Relaxed structures from a DFT study of B on Si's site next to N on O's site in Si2N2O (Cmc21)

They can include metastable forms and reference structures, such as a clean host or a free molecule. Learned potentials proposed many of the starting structures, and made any amorphous part.

A periodic cell (BN65O31Si63, charge +1, net moment 1 μB), relaxed in HSE06:
160
Lattice="-4.4433 -8.2584 -9.7141 4.4433 8.2584 -9.7141 13.33 2.7528 0" pbc="T T T"
N 1.946 -0.679 -17.755
N 6.397 2.092 -17.777
N 11.383 2.069 -17.747
O 8.889 1.146 -17.244
O 13.333 3.9 -17.221
Si 1.575 0.82 -16.98
Si 10.461 0.823 -16.998
Si 7.312 0.851 -17.035
Si 11.763 3.576 -16.988
N 6.933 0.702 -15.356
N 6.417 3.453 -15.367
N 2.489 -2.061 -15.335
N 1.954 0.661 -15.301
N 10.827 0.677 -15.322
N 2.482 3.423 -15.326
N 11.378 3.431 -15.322
O -0.004 -1.155 -14.796
O 4.451 1.647 -14.843
O 8.894 4.371 -14.796
O 8.88 -1.144 -14.713
Si 7.321 -0.803 -14.676
Si 10.48 -0.827 -14.558
Si 2.874 1.918 -14.572
Si 11.754 1.925 -14.567
Si 6.015 1.963 -14.606
Si 7.32 4.693 -14.586
Si 10.469 4.684 -14.565
Si 1.572 -0.85 -14.544
N 6.43 -3.473 -12.895
N 5.33 -0.755 -12.881
N 10.859 -0.685 -12.892
N 6.844 -0.611 -12.938
N 2.511 2.026 -12.897
N 6.405 2.109 -12.926
N 11.367 2.076 -12.898
N 6.923 4.839 -12.915
N 10.862 4.834 -12.899
N 15.266 7.548 -12.898
N 2.387 -3.311 -12.85
N 1.934 -0.795 -12.844
O -0.01 -4.39 -12.376
O 8.894 1.072 -12.403
O 4.427 3.89 -12.391
O 13.351 3.852 -12.391
O 8.889 6.64 -12.387
Si -1.576 -4.697 -12.134
Si 1.567 -4.668 -12.143
B 2.247 -2.03 -12.117
Si 6.217 -2.035 -12.086
Si 1.596 0.772 -12.138
Si 10.489 0.817 -12.138
Si 7.331 0.947 -12.113
Si 2.857 3.549 -12.145
Si 5.999 3.612 -12.15
Si 11.772 3.582 -12.142
Si 7.315 6.338 -12.148
Si 10.464 6.339 -12.145
N 2.364 -2.082 -10.647
N -1.959 -4.835 -10.464
N 1.956 -4.833 -10.488
N 6.913 -4.846 -10.463
N 1.949 0.685 -10.468
N 6.933 0.7 -10.472
N 10.834 0.683 -10.466
N 2.492 3.425 -10.472
N 6.392 3.438 -10.482
N 11.376 3.439 -10.474
N 6.932 6.187 -10.477
N 10.832 6.191 -10.47
N 11.383 8.941 -10.475
N 15.285 8.924 -10.467
N 6.439 -2.081 -10.44
O 0 -6.647 -9.956
O 4.433 -3.799 -10.003
O -0.018 -1.127 -9.95
O 8.889 -1.126 -9.967
O 8.883 4.36 -9.954
O 4.442 7.121 -9.956
O 13.329 7.108 -9.95
O 4.443 1.606 -9.946
Si 2.838 -3.534 -9.804
Si 1.562 -0.825 -9.75
Si -1.572 -6.341 -9.704
Si 1.573 -6.33 -9.729
Si 6.005 -3.604 -9.69
Si 7.336 -0.793 -9.686
Si 10.47 -0.828 -9.71
Si 2.866 1.922 -9.713
Si 6.002 1.949 -9.698
Si 11.746 1.936 -9.709
Si 7.312 4.685 -9.716
Si 10.456 4.681 -9.721
Si 6.017 7.432 -9.712
Si 11.758 7.432 -9.722
Si 14.903 7.419 -9.712
Si 16.199 10.164 -9.701
N 2.48 -3.399 -8.115
N 1.966 -0.677 -8.081
N -1.946 -6.195 -8.03
N 6.389 -3.439 -8.033
N 6.93 -0.667 -8.036
N 10.833 -0.686 -8.039
N 2.491 2.077 -8.044
N 6.397 2.091 -8.032
N 11.366 2.074 -8.039
N 6.934 4.833 -8.046
N 10.836 4.828 -8.045
N 11.379 7.585 -8.045
N 15.279 7.576 -8.04
O -0.002 -4.352 -7.53
O 4.448 -1.609 -7.542
O 8.884 1.142 -7.527
O 4.444 3.901 -7.504
O 13.328 3.885 -7.511
O 8.882 6.654 -7.521
Si -1.572 -4.683 -7.281
Si 1.579 -4.647 -7.327
Si 2.871 -1.919 -7.314
Si 6.014 -1.923 -7.279
Si 1.578 0.822 -7.301
Si 7.311 0.843 -7.274
Si 10.456 0.822 -7.284
Si 2.87 3.58 -7.284
Si 6.021 3.601 -7.265
Si 11.753 3.578 -7.288
Si 7.306 6.337 -7.287
Si 10.451 6.336 -7.307
N 2.493 -2.069 -5.641
N 6.394 -2.067 -5.614
N 1.966 0.675 -5.631
N 6.933 0.694 -5.61
N 10.837 0.671 -5.613
N 2.476 3.428 -5.615
N 11.354 3.428 -5.614
N 6.407 3.464 -5.591
N 10.834 6.186 -5.62
O 0.001 -1.126 -5.109
O 8.877 -1.138 -5.103
O 4.451 1.633 -5.082
O 8.863 4.404 -4.969
Si 1.579 -0.826 -4.872
Si 7.308 -0.817 -4.856
Si 10.451 -0.838 -4.859
Si 2.871 1.921 -4.861
Si 6.026 1.949 -4.854
Si 11.756 1.913 -4.864
Si 10.448 4.671 -4.862
Si 7.278 4.737 -4.798
N 1.954 -0.68 -3.198
N 6.929 -0.666 -3.187
N 11.389 2.038 -3.186
N 2.478 2.068 -3.191
N 6.432 2.105 -3.192
O 8.897 1.14 -2.666
O 13.331 3.883 -2.647
Si 1.583 0.817 -2.428
Si 7.322 0.838 -2.431
Si 10.461 0.796 -2.425
Si 11.78 3.511 -2.408
N 1.957 0.675 -0.757

A periodic cell (BN65O31Si63, net moment 2 μB), relaxed in HSE06:
160
Lattice="-4.4433 -8.2584 -9.7141 4.4433 8.2584 -9.7141 13.33 2.7528 0" pbc="T T T"
N 1.959 -0.681 -17.759
N 6.394 2.074 -17.757
N 11.377 2.076 -17.759
O 8.884 1.146 -17.219
O 13.331 3.892 -17.248
Si 1.572 0.826 -17.009
Si 7.309 0.827 -16.997
Si 10.462 0.841 -16.983
Si 11.758 3.579 -16.998
N 2.484 -2.075 -15.329
N 1.937 0.677 -15.331
N 6.912 0.676 -15.329
N 10.842 0.704 -15.31
N 2.482 3.436 -15.334
N 6.394 3.427 -15.324
N 11.39 3.438 -15.332
O -0.013 -1.137 -14.751
O 8.888 -1.124 -14.799
O 4.42 1.616 -14.764
O 8.896 4.353 -14.774
Si 1.565 -0.833 -14.576
Si 7.309 -0.829 -14.575
Si 10.463 -0.805 -14.563
Si 2.842 1.931 -14.577
Si 6.005 1.923 -14.563
Si 7.32 4.669 -14.562
Si 11.741 1.961 -14.523
Si 10.48 4.651 -14.523
N 2.489 -3.438 -12.9
N 6.399 -3.433 -12.907
N 1.951 -0.68 -12.897
N 6.922 -0.682 -12.904
N 10.857 -0.644 -12.899
N 2.397 2.089 -12.908
N 6.39 2.068 -12.894
N 11.326 2.17 -12.864
N 10.886 4.738 -12.852
N 6.911 4.824 -12.897
N 15.278 7.591 -12.91
O 0.002 -4.364 -12.378
O 4.437 -1.616 -12.378
O 8.875 1.133 -12.377
O 4.421 3.849 -12.384
O 8.914 6.587 -12.398
N 13.134 3.735 -12.254
Si -1.576 -4.66 -12.144
Si 1.572 -4.688 -12.142
Si 2.869 -1.941 -12.136
Si 6.016 -1.93 -12.144
Si 1.596 0.802 -12.12
Si 7.306 0.821 -12.14
Si 10.459 0.869 -12.142
B 11.561 3.53 -12.142
Si 2.842 3.59 -12.14
Si 6.006 3.573 -12.139
Si 7.334 6.323 -12.144
Si 10.496 6.269 -12.146
N 11.343 3.425 -10.602
N -1.954 -4.82 -10.474
N 1.954 -4.827 -10.471
N 6.937 -4.825 -10.474
N 2.487 -2.075 -10.467
N 6.394 -2.075 -10.473
N 1.951 0.683 -10.459
N 6.924 0.674 -10.467
N 10.836 0.682 -10.478
N 2.477 3.438 -10.468
N 6.386 3.434 -10.468
N 6.947 6.186 -10.472
N 10.842 6.188 -10.47
N 11.375 8.938 -10.471
N 15.284 8.942 -10.475
O -0.001 -6.642 -9.952
O 0 -1.124 -9.96
O 4.436 1.615 -9.952
O 8.89 4.358 -9.954
O 4.448 7.115 -9.951
O 4.444 -3.894 -9.95
O 8.884 -1.139 -9.949
O 13.329 7.124 -9.949
Si 11.747 1.959 -9.777
Si 10.477 4.662 -9.762
Si -1.574 -6.327 -9.718
Si 1.574 -6.334 -9.714
Si 2.871 -3.585 -9.709
Si 6.019 -3.58 -9.712
Si 1.568 -0.836 -9.701
Si 7.31 -0.831 -9.707
Si 10.458 -0.819 -9.721
Si 2.87 1.941 -9.701
Si 6.014 1.924 -9.711
Si 7.32 4.675 -9.716
Si 6.024 7.43 -9.719
Si 11.751 7.431 -9.716
Si 14.898 7.445 -9.705
Si 16.204 10.186 -9.714
N 10.841 -0.674 -8.051
N 11.368 2.092 -8.091
N 10.856 4.822 -8.079
N -1.952 -6.183 -8.044
N 2.492 -3.434 -8.039
N 6.397 -3.434 -8.041
N 1.96 -0.681 -8.037
N 6.935 -0.689 -8.032
N 2.488 2.081 -8.035
N 6.391 2.067 -8.04
N 6.934 4.822 -8.044
N 11.378 7.581 -8.045
N 15.282 7.591 -8.034
O 0 -4.363 -7.517
O 4.449 -1.617 -7.51
O 8.885 1.143 -7.522
O 4.443 3.896 -7.519
O 13.336 3.887 -7.528
O 8.891 6.634 -7.519
Si -1.576 -4.672 -7.292
Si 1.573 -4.68 -7.281
Si 2.876 -1.93 -7.277
Si 6.021 -1.938 -7.264
Si 1.577 0.827 -7.279
Si 7.313 0.821 -7.282
Si 10.467 0.842 -7.311
Si 2.867 3.59 -7.277
Si 6.017 3.577 -7.286
Si 11.758 3.58 -7.307
Si 7.317 6.328 -7.289
Si 10.469 6.321 -7.304
N 2.496 -2.08 -5.608
N 6.398 -2.092 -5.59
N 1.957 0.682 -5.61
N 6.927 0.672 -5.611
N 10.853 0.687 -5.636
N 2.486 3.445 -5.609
N 6.399 3.428 -5.614
N 11.379 3.43 -5.632
N 10.851 6.176 -5.63
O 0.01 -1.137 -5.08
O 8.889 -1.132 -5.104
O 4.438 1.62 -5.094
O 8.889 4.37 -5.095
Si 1.587 -0.828 -4.85
Si 7.311 -0.836 -4.852
Si 10.46 -0.811 -4.872
Si 2.866 1.937 -4.854
Si 6.014 1.921 -4.857
Si 11.763 1.93 -4.865
Si 7.314 4.674 -4.859
Si 10.466 4.676 -4.867
N 1.983 -0.674 -3.183
N 6.944 -0.705 -3.18
N 2.482 2.09 -3.185
N 6.391 2.062 -3.185
N 11.37 2.078 -3.195
O 8.879 1.141 -2.665
O 13.334 3.88 -2.67
Si 1.581 0.829 -2.429
Si 7.306 0.81 -2.429
Si 10.454 0.836 -2.431
Si 11.759 3.58 -2.432
N 1.954 0.682 -0.757

A periodic cell (BN65O31Si63, charge -1, net moment 1 μB), relaxed in HSE06:
160
Lattice="-4.4433 -8.2584 -9.7141 4.4433 8.2584 -9.7141 13.33 2.7528 0" pbc="T T T"
N 1.961 -0.681 -17.761
N 6.398 2.074 -17.757
N 11.376 2.077 -17.761
O 8.888 1.143 -17.217
O 13.333 3.887 -17.249
Si 1.575 0.823 -17.002
Si 7.312 0.826 -16.997
Si 10.468 0.842 -16.976
Si 11.759 3.577 -16.99
N 2.487 -2.07 -15.325
N 1.952 0.672 -15.335
N 6.912 0.678 -15.329
N 10.848 0.708 -15.307
N 2.482 3.432 -15.332
N 6.4 3.429 -15.324
N 11.381 3.433 -15.335
O -0.008 -1.167 -14.806
O 8.889 -1.121 -14.802
O 4.422 1.626 -14.771
O 8.901 4.364 -14.785
Si 1.554 -0.825 -14.561
Si 7.31 -0.827 -14.577
Si 10.466 -0.797 -14.563
Si 2.837 1.925 -14.557
Si 6.003 1.926 -14.563
Si 7.329 4.672 -14.563
Si 11.764 1.97 -14.506
Si 10.491 4.648 -14.505
N 2.493 -3.436 -12.897
N 6.405 -3.432 -12.909
N 1.948 -0.682 -12.894
N 6.921 -0.682 -12.906
N 10.849 -0.649 -12.897
N 2.416 2.079 -12.894
N 6.389 2.071 -12.894
N 11.336 2.154 -12.863
N 6.919 4.826 -12.898
N 15.283 7.589 -12.909
N 10.872 4.741 -12.844
N 13.155 3.726 -12.522
O 0.002 -4.368 -12.376
O 4.441 -1.623 -12.379
O 8.871 1.126 -12.372
O 4.426 3.867 -12.378
O 8.914 6.61 -12.392
B 11.695 3.544 -12.164
Si -1.579 -4.657 -12.145
Si 1.576 -4.683 -12.142
Si 2.863 -1.922 -12.14
Si 6.015 -1.93 -12.145
Si 1.464 0.82 -12.146
Si 7.305 0.822 -12.139
Si 10.464 0.881 -12.143
Si 2.844 3.573 -12.143
Si 6.006 3.578 -12.139
Si 7.341 6.326 -12.144
Si 10.498 6.258 -12.147
N 11.378 3.432 -10.594
N -1.956 -4.821 -10.474
N 1.956 -4.824 -10.471
N 6.936 -4.824 -10.476
N 2.495 -2.069 -10.466
N 6.398 -2.076 -10.474
N 1.933 0.686 -10.472
N 6.919 0.673 -10.467
N 10.834 0.686 -10.476
N 2.481 3.44 -10.467
N 6.391 3.434 -10.467
N 6.945 6.185 -10.474
N 10.839 6.19 -10.468
N 11.376 8.94 -10.47
N 15.287 8.943 -10.476
O 8.894 4.364 -9.951
O 4.449 7.121 -9.953
O 0.001 -6.637 -9.949
O 4.446 -3.895 -9.945
O 0.002 -1.161 -9.942
O 8.884 -1.139 -9.943
O 4.433 1.619 -9.948
O 13.331 7.134 -9.944
Si 11.754 1.975 -9.787
Si 10.497 4.641 -9.78
Si -1.574 -6.324 -9.717
Si 1.577 -6.331 -9.714
Si 2.871 -3.576 -9.713
Si 6.021 -3.58 -9.71
Si 1.564 -0.821 -9.715
Si 7.31 -0.83 -9.707
Si 10.462 -0.811 -9.723
Si 2.854 1.925 -9.721
Si 6.009 1.926 -9.711
Si 7.329 4.676 -9.715
Si 6.026 7.43 -9.718
Si 11.749 7.427 -9.718
Si 14.902 7.443 -9.706
Si 16.204 10.187 -9.714
N 11.373 2.089 -8.088
N 10.854 4.82 -8.081
N -1.953 -6.184 -8.045
N 2.491 -3.433 -8.041
N 6.404 -3.434 -8.043
N 1.963 -0.678 -8.041
N 6.932 -0.688 -8.033
N 10.844 -0.677 -8.05
N 2.489 2.081 -8.042
N 6.395 2.068 -8.04
N 6.936 4.824 -8.043
N 11.378 7.581 -8.045
N 15.286 7.593 -8.035
O 0.001 -4.368 -7.514
O 4.45 -1.621 -7.51
O 8.888 1.139 -7.518
O 4.445 3.893 -7.516
O 13.337 3.89 -7.515
O 8.891 6.636 -7.518
Si -1.577 -4.677 -7.287
Si 1.576 -4.679 -7.281
Si 2.874 -1.927 -7.282
Si 6.023 -1.941 -7.261
Si 1.579 0.828 -7.285
Si 7.314 0.82 -7.281
Si 10.474 0.842 -7.313
Si 2.868 3.587 -7.283
Si 6.02 3.578 -7.284
Si 11.756 3.578 -7.313
Si 7.316 6.33 -7.282
Si 10.469 6.316 -7.31
N 2.496 -2.078 -5.611
N 6.402 -2.092 -5.591
N 1.962 0.682 -5.613
N 6.926 0.672 -5.611
N 10.857 0.685 -5.636
N 2.484 3.446 -5.612
N 6.403 3.43 -5.613
N 11.378 3.43 -5.633
N 10.852 6.177 -5.632
O 0.011 -1.133 -5.079
O 8.89 -1.119 -5.107
O 4.44 1.626 -5.092
O 8.889 4.37 -5.093
Si 1.589 -0.826 -4.853
Si 10.462 -0.816 -4.869
Si 2.866 1.94 -4.856
Si 6.018 1.924 -4.856
Si 11.762 1.93 -4.868
Si 7.314 4.683 -4.855
Si 10.468 4.677 -4.87
Si 7.312 -0.838 -4.849
N 1.981 -0.675 -3.185
N 6.943 -0.701 -3.179
N 2.484 2.089 -3.186
N 6.395 2.065 -3.184
N 11.372 2.077 -3.196
O 8.882 1.142 -2.662
O 13.336 3.88 -2.668
Si 1.585 0.829 -2.431
Si 7.307 0.809 -2.429
Si 10.457 0.831 -2.432
Si 11.759 3.579 -2.434
N 1.958 0.682 -0.759

A periodic cell (BN65O31Si63, charge +1, net moment 1 μB), relaxed in DD-r2SCAN (31.1% exact exchange):
160
Lattice="-4.4162 -8.2106 -9.6588 4.4162 8.2106 -9.6588 13.2486 2.7369 0" pbc="T T T"
N 1.928 -0.677 -17.652
N 6.35 2.077 -17.673
N 11.319 2.054 -17.644
O 8.834 1.143 -17.149
O 13.252 3.879 -17.126
Si 1.565 0.815 -16.883
Si 7.267 0.846 -16.937
Si 10.395 0.819 -16.9
Si 11.692 3.555 -16.89
N 6.894 0.699 -15.266
N 6.371 3.435 -15.277
N 2.48 -2.048 -15.246
N 1.936 0.659 -15.212
N 10.754 0.675 -15.233
N 2.47 3.405 -15.237
N 11.314 3.412 -15.232
O 4.423 1.636 -14.762
O -0.005 -1.153 -14.712
O 8.84 4.342 -14.715
O 8.823 -1.139 -14.626
Si 7.273 -0.801 -14.589
Si 1.563 -0.847 -14.461
Si 10.413 -0.824 -14.473
Si 2.856 1.906 -14.488
Si 11.683 1.911 -14.483
Si 5.977 1.951 -14.522
Si 7.276 4.665 -14.502
Si 10.404 4.655 -14.482
N 6.796 -0.611 -12.863
N 6.36 2.095 -12.85
N 6.38 -3.452 -12.82
N 2.382 -3.296 -12.776
N 1.92 -0.79 -12.77
N 5.284 -0.749 -12.805
N 10.789 -0.683 -12.816
N 2.5 2.013 -12.821
N 11.299 2.062 -12.822
N 6.885 4.809 -12.84
N 10.79 4.804 -12.823
N 15.167 7.503 -12.823
O -0.009 -4.361 -12.308
O 8.836 1.059 -12.337
O 13.269 3.829 -12.325
O 4.399 3.87 -12.324
O 8.834 6.604 -12.321
Si -1.565 -4.669 -12.065
Si 1.557 -4.641 -12.073
Si 1.586 0.769 -12.069
Si 10.421 0.811 -12.068
Si 2.84 3.53 -12.075
Si 5.961 3.591 -12.08
Si 11.7 3.561 -12.073
Si 7.27 6.302 -12.079
Si 10.398 6.303 -12.075
B 2.241 -2.018 -12.046
Si 6.171 -2.022 -12.016
Si 7.282 0.938 -12.044
N 2.359 -2.068 -10.58
N -1.942 -4.805 -10.403
N 1.938 -4.803 -10.425
N 6.876 -4.815 -10.402
N 6.389 -2.066 -10.379
N 1.93 0.683 -10.406
N 6.893 0.696 -10.411
N 10.76 0.681 -10.404
N 2.481 3.407 -10.41
N 6.347 3.42 -10.42
N 11.312 3.42 -10.412
N 6.895 6.153 -10.415
N 10.76 6.157 -10.409
N 11.318 8.891 -10.413
N 15.185 8.875 -10.406
O -0.001 -6.612 -9.904
O 4.406 -3.788 -9.944
O -0.018 -1.125 -9.898
O 8.833 -1.123 -9.915
O 4.414 1.595 -9.893
O 8.828 4.331 -9.901
O 4.414 7.076 -9.903
O 13.247 7.065 -9.897
Si 1.561 -6.295 -9.673
Si 2.823 -3.517 -9.746
Si 1.551 -0.821 -9.694
Si 10.403 -0.825 -9.654
Si 2.848 1.91 -9.658
Si 11.675 1.922 -9.654
Si 7.268 4.656 -9.661
Si 10.391 4.653 -9.665
Si 5.978 7.388 -9.657
Si 11.686 7.388 -9.666
Si 14.81 7.375 -9.656
Si -1.563 -6.305 -9.648
Si 5.967 -3.585 -9.633
Si 7.289 -0.79 -9.63
Si 5.963 1.937 -9.642
Si 16.1 10.104 -9.646
N 2.469 -3.382 -8.065
N -1.929 -6.162 -7.982
N 6.346 -3.421 -7.985
N 1.949 -0.675 -8.033
N 6.893 -0.666 -7.988
N 10.759 -0.685 -7.992
N 2.481 2.062 -7.996
N 6.35 2.076 -7.985
N 11.302 2.059 -7.992
N 6.896 4.802 -7.998
N 10.764 4.797 -7.997
N 11.314 7.539 -7.997
N 15.178 7.53 -7.992
O -0.004 -4.324 -7.489
O 4.42 -1.598 -7.503
O 8.828 1.138 -7.487
O 4.416 3.882 -7.464
O 13.246 3.865 -7.473
O 8.827 6.617 -7.483
Si 1.567 -4.62 -7.284
Si 2.854 -1.908 -7.272
Si 1.567 0.818 -7.259
Si 10.386 6.299 -7.265
Si -1.563 -4.655 -7.239
Si 5.976 -1.912 -7.237
Si 7.266 0.839 -7.232
Si 10.39 0.818 -7.242
Si 2.852 3.56 -7.242
Si 5.982 3.58 -7.224
Si 11.682 3.557 -7.247
Si 7.262 6.301 -7.246
N 2.483 -2.055 -5.606
N 6.348 -2.053 -5.579
N 1.948 0.673 -5.596
N 6.894 0.692 -5.576
N 10.764 0.668 -5.58
N 2.464 3.41 -5.581
N 6.361 3.446 -5.558
N 11.291 3.41 -5.58
N 10.763 6.151 -5.586
O 0.001 -1.124 -5.083
O 8.822 -1.134 -5.077
O 4.423 1.621 -5.056
O 8.81 4.372 -4.951
Si 1.568 -0.823 -4.844
Si 7.263 -0.813 -4.828
Si 10.385 -0.835 -4.831
Si 2.853 1.91 -4.833
Si 5.987 1.936 -4.826
Si 11.685 1.9 -4.836
Si 10.384 4.642 -4.836
Si 7.236 4.708 -4.772
N 1.935 -0.678 -3.177
N 6.891 -0.664 -3.166
N 11.324 2.025 -3.166
N 2.468 2.054 -3.171
N 6.387 2.09 -3.172
O 8.842 1.136 -2.654
O 13.247 3.865 -2.636
Si 1.571 0.814 -2.414
Si 7.277 0.833 -2.417
Si 10.395 0.793 -2.411
Si 11.706 3.493 -2.395
N 1.937 0.674 -0.751

A periodic cell (BN65O31Si63, net moment 2 μB), relaxed in DD-r2SCAN (31.1% exact exchange):
160
Lattice="-4.4162 -8.2106 -9.6588 4.4162 8.2106 -9.6588 13.2486 2.7369 0" pbc="T T T"
N 1.939 -0.678 -17.656
N 6.348 2.059 -17.654
N 11.312 2.062 -17.656
O 13.248 3.873 -17.152
O 8.829 1.142 -17.126
Si 1.56 0.823 -16.913
Si 7.265 0.823 -16.901
Si 10.396 0.837 -16.887
Si 11.685 3.56 -16.9
N 2.472 -2.062 -15.241
N 1.919 0.676 -15.241
N 6.876 0.674 -15.241
N 10.771 0.701 -15.222
N 2.473 3.419 -15.246
N 6.348 3.41 -15.236
N 11.324 3.421 -15.242
O -0.014 -1.129 -14.665
O 8.833 -1.12 -14.719
O 4.395 1.603 -14.69
O 8.839 4.325 -14.7
Si 1.554 -0.829 -14.494
Si 7.264 -0.825 -14.492
Si 10.397 -0.801 -14.48
Si 2.829 1.92 -14.498
Si 5.969 1.911 -14.481
Si 7.275 4.642 -14.48
Si 11.667 1.95 -14.438
Si 10.411 4.624 -14.441
N 2.478 -3.422 -12.826
N 6.354 -3.416 -12.833
N 1.939 -0.679 -12.823
N 6.883 -0.681 -12.83
N 10.784 -0.642 -12.824
N 2.399 2.077 -12.834
N 6.343 2.054 -12.82
N 11.258 2.154 -12.789
N 10.804 4.711 -12.778
N 6.876 4.795 -12.823
N 15.179 7.545 -12.835
O 0.001 -4.336 -12.312
O 4.41 -1.606 -12.31
O 8.817 1.127 -12.31
O 4.397 3.837 -12.317
O 8.856 6.558 -12.329
N 13.066 3.727 -12.192
Si 1.56 -4.661 -12.073
Si -1.567 -4.632 -12.075
Si 2.854 -1.932 -12.067
Si 5.978 -1.919 -12.075
Si 1.613 0.797 -12.052
Si 7.259 0.816 -12.071
Si 10.391 0.865 -12.073
B 11.471 3.51 -12.069
Si 2.83 3.574 -12.071
Si 5.969 3.555 -12.071
Si 10.426 6.235 -12.076
Si 7.288 6.29 -12.075
N 11.271 3.408 -10.537
N -1.938 -4.79 -10.413
N 1.935 -4.798 -10.41
N 6.897 -4.795 -10.413
N 2.475 -2.062 -10.406
N 6.349 -2.062 -10.411
N 1.94 0.681 -10.398
N 6.885 0.671 -10.406
N 10.762 0.68 -10.417
N 2.468 3.42 -10.408
N 6.342 3.416 -10.407
N 6.905 6.154 -10.412
N 10.768 6.154 -10.409
N 11.31 8.888 -10.41
N 15.183 8.893 -10.414
O -0.002 -6.607 -9.899
O 4.415 -3.873 -9.897
O -0.002 -1.113 -9.914
O 8.828 -1.136 -9.896
O 4.41 1.605 -9.898
O 8.83 4.335 -9.901
O 4.418 7.072 -9.898
O 13.246 7.078 -9.897
Si -1.565 -6.291 -9.663
Si 1.562 -6.299 -9.659
Si 2.852 -3.565 -9.654
Si 5.98 -3.561 -9.656
Si 7.265 -0.828 -9.652
Si 10.393 -0.815 -9.667
Si 5.977 1.913 -9.656
Si 11.671 1.949 -9.724
Si 7.272 4.65 -9.661
Si 10.408 4.633 -9.707
Si 5.983 7.387 -9.664
Si 11.679 7.386 -9.661
Si 16.103 10.127 -9.659
Si 1.556 -0.832 -9.647
Si 2.855 1.93 -9.645
Si 14.804 7.401 -9.65
N -1.936 -6.149 -7.997
N 2.48 -3.416 -7.992
N 6.35 -3.417 -7.994
N 1.939 -0.679 -7.99
N 6.896 -0.687 -7.985
N 10.768 -0.672 -8.004
N 2.477 2.067 -7.988
N 6.346 2.054 -7.992
N 11.304 2.078 -8.043
N 6.893 4.793 -7.996
N 10.781 4.792 -8.031
N 11.313 7.535 -7.998
N 15.182 7.545 -7.987
O -0.001 -4.335 -7.48
O 4.419 -1.603 -7.472
O 8.83 1.139 -7.484
O 4.414 3.875 -7.48
O 13.253 3.87 -7.489
O 8.834 6.6 -7.48
Si -1.567 -4.644 -7.252
Si 10.401 0.839 -7.271
Si 11.685 3.56 -7.267
Si 10.402 6.285 -7.263
Si 1.562 -4.652 -7.24
Si 2.857 -1.918 -7.236
Si 5.981 -1.926 -7.223
Si 1.564 0.824 -7.238
Si 7.268 0.817 -7.24
Si 2.849 3.571 -7.235
Si 5.978 3.557 -7.244
Si 7.27 6.293 -7.248
N 2.484 -2.065 -5.575
N 6.351 -2.078 -5.557
N 1.937 0.68 -5.577
N 6.89 0.67 -5.577
N 10.779 0.686 -5.603
N 2.475 3.427 -5.575
N 6.353 3.41 -5.581
N 11.313 3.413 -5.599
N 10.778 6.143 -5.596
O 0.008 -1.133 -5.056
O 8.833 -1.13 -5.077
O 4.41 1.608 -5.069
O 8.833 4.342 -5.071
Si 1.574 -0.823 -4.823
Si 7.266 -0.832 -4.825
Si 10.394 -0.807 -4.845
Si 2.847 1.925 -4.827
Si 5.975 1.908 -4.829
Si 11.69 1.918 -4.838
Si 7.268 4.646 -4.832
Si 10.4 4.649 -4.84
N 1.962 -0.672 -3.164
N 6.906 -0.704 -3.161
N 6.345 2.047 -3.165
N 2.471 2.076 -3.166
N 11.305 2.064 -3.175
O 8.823 1.136 -2.654
O 13.251 3.861 -2.659
Si 1.569 0.826 -2.416
Si 7.261 0.805 -2.415
Si 10.387 0.832 -2.418
Si 11.686 3.559 -2.419
N 1.934 0.681 -0.751
